{"compound": "Sc12Co6Te", "space_group": "Im-3", "method": "r²SCAN", "bulk elastic modulus [GPa]": 77}